Calculated properties

alpha-Al2O3 in R-3c, Se on O's site, neutral by HSE06 -> on-site force constant of Se (softest direction) 13.3 eV/Å², on-site force constant of Se (intermediate direction) 31.8 eV/Å², on-site force constant of Se (stiffest direction) 43.6 eV/Å²
V_O with added S near the a-Al2O3/a-InGaZnO4 interface, z = 5.1 Å into amorphous Al2O3, with z = 0 at interface 1 by HISS (remark: one site in one model; a metastable level in HSE06; the same calculation in HSE06 missed its lab check) -> transition level above valence band of amorphous InGaZnO4 (+3/+2) 0.87 eV, transition level above valence band of amorphous InGaZnO4 (+2/+1) 3.26 eV, transition level above valence band of amorphous InGaZnO4 (+1/0) 1.76 eV
gaseous SiF3(NH2), name: aminotrifluorosilane by binary-encounter-Bethe (BEB) theory on Hartree-Fock orbitals with an ωB97M-V threshold (remark: not checked against measurements) -> peak total electron-impact ionization cross section 7.06 Å², electron energy at the peak of the ionization cross section 108 eV
clean W(110) surface, reaction [C4H10O3P]H* + MoCl5 → [C4H10O3P]MoCl4* + HCl at a full inhibitor layer of butylphosphonic acid (bound by BuPO3H2 → PC4H10O3* + ½ H2; 5.4 per nm²), lateral cell area: 1.48 nm² by r2SCAN+rVV10 (remark: not checked against measurements) -> reaction energy (from the separated reactants to the separated products) 0.12 eV